Computed values

compound; system; theory; remark; C_Q(¹⁷O) [MHz]; quadrupolar asymmetry
amorphous-phase InGaZnO4; "O atom (bonded to 2 In and 2 Zn; 2.63 Å from the defect) at an O vacancy holding one H (charge -1; as H on metal; the missing O was bonded to 3 In and 1 Zn; nearest metals Zn at 1.6 Å, In at 1.9 Å, In at 2.4 Å, In at 2.4 Å and Ga at 3.5 Å)"; r²SCAN; "such values missed their lab check; a learned potential made the glass; metals trap two of the electrons, and in HSE06 such forms are almost never as stable as charge +1"; -2.80; 0.78